Calculated properties

Task: estimate the DFT (PBEsol) result for intermetallic Li₂SrGa₂ (I4/mmm) (+3% equibiaxial strain in (001), other strain components zero).
Answer: softest optical mode frequency at q = 0 (negative if unstable) 71.96 cm^-1

Task: estimate the EAM (force field) result for WMo (Cmmm) (+2.4% biaxial strain in the (100) plane, other dimensions held).
Answer: softest optical mode frequency at q = 0 (negative if unstable) 141.0 cm^-1

Task: estimate the MEAM (force field) result for titanium nitride (TiN) (+1.5% equibiaxial strain in (001), other strain components zero).
Answer: softest optical mode frequency at q = 0 (negative if unstable) 437.3 cm^-1

Q: What does DFT (PBE) give for Al3P2As (P3m1)?
A: The softest optical mode frequency at q = 0 (negative if unstable) is 78.70 cm^-1 and the ⟨ε_∞⟩ is 8.571.

Task: estimate the DFT (PBEsol) result for sodium palladium carbide (Na₂PdC₂) (P3̄m1) (+2% equibiaxial strain in (0001), other strain components zero).
Answer: softest optical mode frequency at q = 0 (negative if unstable) 82.31 cm^-1

Q: What does PET-OMat-S (machine-learned potential) give for yttrium manganese sulfide (YMnS₃) (Pm3̄m)?
A: The softest optical mode frequency at q = 0 (negative if unstable) is -167.1 cm^-1.

Q: What does PBE+D3(BJ) give for Ga3NAs2 (I-4m2)?
A: The softest optical mode frequency at q = 0 (negative if unstable) is 62.17 cm^-1.

Task: estimate the PBE+D3(BJ) result for CsI (Fm-3m) (+3% biaxial strain in the (001) plane, other dimensions held).
Answer: softest optical mode frequency at q = 0 (negative if unstable) 50.30 cm^-1

Q: What does SevenNet-0 (machine-learned potential) give for intermetallic Co₃Pt₄Sn₄ (P3m1)?
A: The softest optical mode frequency at q = 0 (negative if unstable) is 19.76 cm^-1.

Task: estimate the r2SCAN meta-GGA result for Ga5AlP6 (C222) (+2.4% biaxial strain in the (001) plane, other dimensions held).
Answer: softest optical mode frequency at q = 0 (negative if unstable) 103.8 cm^-1, ⟨ε_∞⟩ 9.271 and n_avg (long-wavelength limit, mean over directions) 3.045

Q: What does DFT (PBEsol) give for Al4PAs2Sb (R3m) (+1% uniaxial strain along [0001], other dimensions held)?
A: The softest optical mode frequency at q = 0 (negative if unstable) is 48.18 cm^-1.

Task: estimate the CHGNet 0.3.0+D3(BJ) (machine-learned potential) result for chromium fluoride (CrF₂) (P2₁/c) (+1.2% (100) biaxial strain).
Answer: softest optical mode frequency at q = 0 (negative if unstable) 53.46 cm^-1

Task: estimate the DFT (PBE) result for niccolite (NiAs).
Answer: softest optical mode frequency at q = 0 (negative if unstable) 109.2 cm^-1

Q: What does SevenNet-0 (machine-learned potential) give for intermetallic Sc₄IrCuAl₂ (R3̄m)?
A: The softest optical mode frequency at q = 0 (negative if unstable) is 24.63 cm^-1.

Task: estimate the PBE+D3(BJ) result for Al₄Se₃S (P3m1) (+3% equibiaxial strain in (0001), other strain components zero).
Answer: softest optical mode frequency at q = 0 (negative if unstable) 22.06 cm^-1 and ⟨ε_∞⟩ 6.317

Q: What does rev-vdW-DF2 give for B₃P₂As (Imm2)?
A: The softest optical mode frequency at q = 0 (negative if unstable) is 220.6 cm^-1.